DFT results

According to DD-PBE0 on HSE06 geometries, the point defect Nb(Zr) in monoclinic zirconium(IV) oxide [P2₁/c] (charge -1, spin 1, about C1 symmetry, nucleus: Zr with 7 O at 2.05 to 2.29 Å, 3.43 Å from the atom with the most spin) (remark: hardly checked against measurements for such a metal; the isotropic part is numerically unsure by about 3 MHz; the isotropic part lacks core polarization) has a ⁹¹Zr Fermi contact term A_iso of -2.28 MHz.